Simulation summary

A surface Al atom (bonded to 5 O, and to O of the adsorbate; 2.0 Å below the adsorbate-free surface's top heavy atom) beside intact adsorbed EtOH on amorphous Al2O3 surface at a coverage of 7.2 OH per nm² (coverage 0.90 × 10¹⁴ cm⁻²) was studied in PBEsol ΔSCF on r2SCAN+rVV10 geometries (remark: one small patch, and a learned potential made the glass; the surface is metastable, as it has a lower form), where its Al 2p3/2 binding energy shift relative to the substrate peak equals 0.77 eV.
Within PBEsol ΔSCF on r2SCAN+rVV10 geometries, a surface Al atom (bonded to 6 Ru and 3 Al, and to F of the adsorbate; 0.1 Å above the adsorbate-free surface's top heavy atom) beside intact adsorbed TaF5 on RuAl(110) (clean surface) (coverage 1.00 × 10¹⁴ cm⁻²) (remark: its lab check passed, but had no case like this) is found to have an Al 2p3/2 binding energy shift relative to the substrate peak of 0.72 eV.
Within r2SCAN ΔSCF on r2SCAN+rVV10 geometries, a surface Al atom (bonded to 3 N, and to C of the adsorbate; level with the adsorbate-free surface's top heavy atom) beside reacted AlMe3 (split into C2H6Al (on Al and N) and CH3 (on Al)) on AlN(10-10) (clean surface) (coverage 1.08 × 10¹⁴ cm⁻²) (remark: its lab check passed, but had no case like this; other products may be lower) is found to have an Al 2p3/2 binding energy shift relative to the substrate peak of 0.78 eV, an Al 2p3/2 XPS shift due to initial-state effects, measured from the substrate's own peak of 0.68 eV and a relaxation contribution to the Al 2p3/2 chemical shift with respect to the substrate peak of 0.10 eV.